Calculated properties

Crystal & Symmetry & System & Method & Remark & Result \\
\hline
orthorhombic FeGd3O6 & Cmc21, No. 36 & at 300 K & r²SCAN+U & - & lattice contribution to the thermal conductivity 4.7 W/(m K); isotopically pure lattice thermal conductivity 4.8 W/(m K); lattice thermal conductivity at a crystallite size of 100 nm 3.0 W/(m K); phonon thermal diffusivity 2.0 mm²/s; volumetric heat capacity at constant volume 2.42 MJ/(m³ K); anharmonic phonon linewidth as a percentage of phonon frequency (weighted by heat capacity) 2.1 \\
Mg2MnNbO6 & P1 & at 600 K & r²SCAN+U & - & lattice contribution to the thermal conductivity 3.9 W/(m K); isotopically pure lattice thermal conductivity 3.9 W/(m K); lattice thermal conductivity at a crystallite size of 100 nm 3.2 W/(m K); phonon thermal diffusivity 1.1 mm²/s; volumetric heat capacity at constant volume 3.60 MJ/(m³ K); anharmonic phonon linewidth as a percentage of phonon frequency (weighted by heat capacity) 4.2 \\
cubic GaLiMoRu & F-43m, No. 216 & at 300 K & r2SCAN meta-GGA & metallic, and in good metals electrons carry most of the heat; the lattice part leaves out scattering by electrons, so may be too high & lattice contribution to the thermal conductivity 24 W/(m K); isotopically pure lattice thermal conductivity 27 W/(m K); lattice thermal conductivity at a crystallite size of 100 nm 15 W/(m K); phonon thermal diffusivity 8.9 mm²/s; volumetric heat capacity at constant volume 2.68 MJ/(m³ K); anharmonic phonon linewidth as a percentage of phonon frequency (weighted by heat capacity) 0.38 \\
orthorhombic CaGaS4Sc & Imma, No. 74 & at 300 K & r2SCAN meta-GGA & - & lattice contribution to the thermal conductivity 7.6 W/(m K); isotopically pure lattice thermal conductivity 7.7 W/(m K); lattice thermal conductivity at a crystallite size of 100 nm 4.4 W/(m K); phonon thermal diffusivity 4.5 mm²/s; volumetric heat capacity at constant volume 1.71 MJ/(m³ K); anharmonic phonon linewidth as a percentage of phonon frequency (weighted by heat capacity) 1.5 \\
cubic CsO6Se2Y & Pa-3, No. 205 & at 300 K & r2SCAN meta-GGA & - & lattice contribution to the thermal conductivity 0.95 W/(m K); isotopically pure lattice thermal conductivity 0.95 W/(m K); lattice thermal conductivity at a crystallite size of 100 nm 0.82 W/(m K); phonon thermal diffusivity 0.50 mm²/s; volumetric heat capacity at constant volume 1.90 MJ/(m³ K); anharmonic phonon linewidth as a percentage of phonon frequency (weighted by heat capacity) 4.4 \\
orthorhombic LiN8NdP4 & Pnma, No. 62 & at 600 K & r2SCAN meta-GGA & - & lattice contribution to the thermal conductivity 4.8 W/(m K); isotopically pure lattice thermal conductivity 4.9 W/(m K); lattice thermal conductivity at a crystallite size of 100 nm 3.5 W/(m K); phonon thermal diffusivity 1.6 mm²/s; volumetric heat capacity at constant volume 3.06 MJ/(m³ K); anharmonic phonon linewidth as a percentage of phonon frequency (weighted by heat capacity) 1.7 \\
cubic Ir3Sn7 & Im-3m, No. 229 & at 600 K & r2SCAN meta-GGA & metallic, and in good metals electrons carry most of the heat; the lattice part leaves out scattering by electrons, so may be too high & lattice contribution to the thermal conductivity 2.1 W/(m K); isotopically pure lattice thermal conductivity 2.1 W/(m K); lattice thermal conductivity at a crystallite size of 100 nm 1.6 W/(m K); phonon thermal diffusivity 1.1 mm²/s; volumetric heat capacity at constant volume 1.96 MJ/(m³ K); anharmonic phonon linewidth as a percentage of phonon frequency (weighted by heat capacity) 2.6 \\
Ca6Te5 & C2/m & at 300 K & r²SCAN+rVV10 & - & κL along a 4.8 W/(m K); phonon thermal conductivity along b 4.2 W/(m K); phonon thermal conductivity parallel to c 4.9 W/(m K) \\
orthorhombic NiSO4 (nickelous sulfate) & Cmcm, No. 63 & at 300 K & r²SCAN+U & - & lattice contribution to the thermal conductivity 11 W/(m K); isotopically pure lattice thermal conductivity 11 W/(m K); lattice thermal conductivity at a crystallite size of 100 nm 7.4 W/(m K); phonon thermal diffusivity 4.3 mm²/s; volumetric heat capacity at constant volume 2.49 MJ/(m³ K); anharmonic phonon linewidth as a percentage of phonon frequency (weighted by heat capacity) 1.2 \\
ThSe2 & Pnma & at 300 K & r²SCAN+rVV10 & - & lattice contribution to the thermal conductivity 1.6 W/(m K); isotopically pure lattice thermal conductivity 1.7 W/(m K); lattice thermal conductivity at a crystallite size of 100 nm 1.3 W/(m K); phonon thermal diffusivity 1.0 mm²/s; volumetric heat capacity at constant volume 1.57 MJ/(m³ K); anharmonic phonon linewidth as a percentage of phonon frequency (weighted by heat capacity) 2.0 \\
stannite copper iron tin sulphide & - & at 300 K & r2SCAN meta-GGA & - & lattice contribution to the thermal conductivity 8.7 W/(m K); isotopically pure lattice thermal conductivity 8.8 W/(m K); lattice thermal conductivity at a crystallite size of 100 nm 3.7 W/(m K); phonon thermal diffusivity 4.5 mm²/s; volumetric heat capacity at constant volume 1.92 MJ/(m³ K); anharmonic phonon linewidth as a percentage of phonon frequency (weighted by heat capacity) 2.2 \\
monoclinic Hf2NiS4 & Cm, No. 8 & at 600 K & r2SCAN meta-GGA & - & lattice contribution to the thermal conductivity 4.2 W/(m K); isotopically pure lattice thermal conductivity 4.2 W/(m K); lattice thermal conductivity at a crystallite size of 100 nm 2.6 W/(m K); phonon thermal diffusivity 2.0 mm²/s; volumetric heat capacity at constant volume 2.12 MJ/(m³ K); anharmonic phonon linewidth as a percentage of phonon frequency (weighted by heat capacity) 4.1 \\
orthorhombic CdLi2S4Si & Pmn21, No. 31 & at 600 K & r2SCAN meta-GGA & - & κL along a 2.7 W/(m K); phonon thermal conductivity along b 1.7 W/(m K); phonon thermal conductivity parallel to c 2.4 W/(m K) \\
rhombohedral Ca4IrO6 & R-3c, No. 167 & at 600 K & r2SCAN meta-GGA & - & κL along a 1.8 W/(m K); phonon thermal conductivity along b 1.8 W/(m K); phonon thermal conductivity parallel to c 3.0 W/(m K) \\
Al2SiTe & I-42d & at 600 K & r²SCAN+rVV10 & - & lattice contribution to the thermal conductivity 7.2 W/(m K); isotopically pure lattice thermal conductivity 7.4 W/(m K); lattice thermal conductivity at a crystallite size of 100 nm 3.7 W/(m K); phonon thermal diffusivity 4.7 mm²/s; volumetric heat capacity at constant volume 1.53 MJ/(m³ K); anharmonic phonon linewidth as a percentage of phonon frequency (weighted by heat capacity) 1.7 \\
orthorhombic KCuO2 (potassium cuprate(III)) & Cmcm, No. 63 & at 600 K & r2SCAN meta-GGA & - & lattice contribution to the thermal conductivity 3.0 W/(m K); isotopically pure lattice thermal conductivity 3.0 W/(m K); lattice thermal conductivity at a crystallite size of 100 nm 2.8 W/(m K); phonon thermal diffusivity 1.3 mm²/s; volumetric heat capacity at constant volume 2.24 MJ/(m³ K); anharmonic phonon linewidth as a percentage of phonon frequency (weighted by heat capacity) 6.0 \\
orthorhombic SrGa2Se4 (strontium selenogallate) & Cccm, No. 66 & at 300 K & r²SCAN+rVV10 & - & κL along a 4.2 W/(m K); phonon thermal conductivity along b 2.0 W/(m K); phonon thermal conductivity parallel to c 1.9 W/(m K) \\
hexagonal BaCuP & P-6m2, No. 187 & at 600 K & r2SCAN meta-GGA & - & lattice contribution to the thermal conductivity 2.0 W/(m K); isotopically pure lattice thermal conductivity 2.1 W/(m K); lattice thermal conductivity at a crystallite size of 100 nm 1.6 W/(m K); phonon thermal diffusivity 1.2 mm²/s; volumetric heat capacity at constant volume 1.76 MJ/(m³ K); anharmonic phonon linewidth as a percentage of phonon frequency (weighted by heat capacity) 5.9 \\
rhombohedral B7Co3IO13 & R3c, No. 161 & at 600 K & r²SCAN+U & - & lattice contribution to the thermal conductivity 3.7 W/(m K); isotopically pure lattice thermal conductivity 3.7 W/(m K); lattice thermal conductivity at a crystallite size of 100 nm 3.0 W/(m K); phonon thermal diffusivity 1.0 mm²/s; volumetric heat capacity at constant volume 3.59 MJ/(m³ K); anharmonic phonon linewidth as a percentage of phonon frequency (weighted by heat capacity) 2.1 \\
tetragonal Ba2CuO6W & I4/mmm, No. 139 & at 600 K & r2SCAN meta-GGA & - & κL along a 3.0 W/(m K); phonon thermal conductivity along b 3.0 W/(m K); phonon thermal conductivity parallel to c 1.8 W/(m K) \\
tetragonal As5Co5V4 & I-4, No. 82 & at 600 K & r2SCAN meta-GGA & - & κL along a 8.4 W/(m K); phonon thermal conductivity along b 8.4 W/(m K); phonon thermal conductivity parallel to c 9.0 W/(m K) \\
cubic ordered In0.25Al0.75Sb & P-43m, No. 215 & at 600 K & r²SCAN+rVV10 & - & lattice contribution to the thermal conductivity 8.8 W/(m K); isotopically pure lattice thermal conductivity 8.9 W/(m K); lattice thermal conductivity at a crystallite size of 100 nm 4.3 W/(m K); phonon thermal diffusivity 6.6 mm²/s; volumetric heat capacity at constant volume 1.33 MJ/(m³ K); anharmonic phonon linewidth as a percentage of phonon frequency (weighted by heat capacity) 1.0 \\
tetragonal Fe3Se4V & P-4, No. 81 & at 300 K & r2SCAN meta-GGA & - & lattice contribution to the thermal conductivity 5.8 W/(m K); isotopically pure lattice thermal conductivity 5.9 W/(m K); lattice thermal conductivity at a crystallite size of 100 nm 3.0 W/(m K); phonon thermal diffusivity 3.3 mm²/s; volumetric heat capacity at constant volume 1.76 MJ/(m³ K); anharmonic phonon linewidth as a percentage of phonon frequency (weighted by heat capacity) 0.91 \\
FeCrO3 & R-3 & at 300 K & r²SCAN+U & - & κL along a 17 W/(m K); phonon thermal conductivity along b 17 W/(m K); phonon thermal conductivity parallel to c 16 W/(m K) \\